Simulation summary

Calculations on the Rh-Pd-Zn-Sn compound RhPdZnSn in F-43m with r2SCAN meta-GGA yield a real dielectric function ε1(633 nm) of -1.6 and an imaginary relative permittivity (2nk) at 633 nm of 8.0.
Calculations on InAsSe3 in Cmc2_1 with r²SCAN+rVV10 yield a 4p orbital population per Se atom (occupied states) of 4.4 and a centroid of the occupied Se 4p PDOS (E_VBM = 0) of -2.61 eV.